Calculated properties

LDA predicts that monoclinic WSiGeO6 (space group P2) has a mean distance between the tungsten site and the 4 closest atoms of 1.856 Å.